Ba3CaTe2Se2 (Pm, #6) by AM05 (remark: doubtful: it includes the strain energy of another functional's geometry) => energy relative to the Cmmm ordering -38.35 meV/atom
Na2PbI4 (Imma, #74), Imma order with 62% unlike pairs by WC (remark: doubtful: it includes the strain energy of another functional's geometry) => energy relative to the Cmmm ordering 58.00 meV/atom
WTeO6 (P6/mmm, #191) by r²SCAN => energy relative to the Cmmm ordering 14.93 meV/atom
Zr4C2NO (P2/m, #10) by HSE (remark: doubtful: it includes the strain energy of another functional's geometry) => energy relative to the Cmmm ordering -20.07 meV/atom
FeCo2Pt5 (Amm2, #38) by EAM (force field) => energy relative to the Cmmm ordering -7.140 meV/atom
Mn2IrO4 (Imma, #74), Imma order with 62% unlike pairs by BLYP (remark: not the ground state; doubtful: it includes the strain energy of another functional's geometry) => energy relative to the Cmmm ordering 83.51 meV/atom
Zr3TiSe8 (Imm2) by r²SCAN => energy relative to the Cmmm ordering 1.066 meV/atom
WAlO4 (Imm2) by r²SCAN (remark: doubtful) => energy relative to the Cmmm ordering 62.19 meV/atom